Task: estimate the DFT (PBEsol) result for HfCoNiSi2 [I-4m2].
Answer: density of electronic states g(E) within roughly 0.2 eV on either side of the Fermi level 0.712 states/eV per atom, spin polarisation in the vicinity of the Fermi level 3.56 % and maximum local spin moment 0.328 Bohr magnetons

Q: What does DFT (PBE) give for Ta3B2Si [P-3m1] (+0.8% uniaxial strain along [0001])?
A: The density of electronic states g(E) within roughly 0.2 eV on either side of the Fermi level is 0.395 states/eV per atom.

Q: What does PBEsol+D3(BJ) give for GeC [P-6m2]?
A: The density of electronic states g(E) within roughly 0.2 eV on either side of the Fermi level is 0.369 states/eV per atom, the mean Fermi velocity ⟨vF⟩ is 10.12 10⁵ m/s and the ΔE relative to P63/mmc is 491.1 meV/atom.

Task: estimate the DFT (PBEsol) result for Co4PtGe [P-6m2] (in the Co4NiGe lattice).
Answer: density of electronic states g(E) within roughly 0.2 eV on either side of the Fermi level 1.153 states/eV per atom, spin polarisation in the vicinity of the Fermi level -45.29 % and maximum local spin moment 1.435 Bohr magnetons

Q: What does WC give for Hf2S [P63/mmc] (+1% biaxial strain in the (11-20) plane)?
A: The density of electronic states g(E) within roughly 0.2 eV on either side of the Fermi level is 0.473 states/eV per atom.

Task: estimate the optB88-vdW result for Fe2RhPd3Ni2 [Pmmm].
Answer: density of electronic states g(E) within roughly 0.2 eV on either side of the Fermi level 0.764 states/eV per atom, spin polarisation in the vicinity of the Fermi level -41.35 % and maximum local spin moment 3.102 Bohr magnetons

Q: What does DFT (PBE) give for TaNb [P21/m]?
A: The density of electronic states g(E) within roughly 0.2 eV on either side of the Fermi level is 1.395 states/eV per atom and the mean Fermi velocity ⟨vF⟩ is 4.079 10⁵ m/s.

Task: estimate the DFT (PBE) result for rutile-type WO2.
Answer: density of electronic states g(E) within roughly 0.2 eV on either side of the Fermi level 0.264 states/eV per atom